Calculated properties

According to PBEsol, Rb₂InBiI₆ (space group R3, rhombohedral) has a V/N of 46.5 Å³/atom.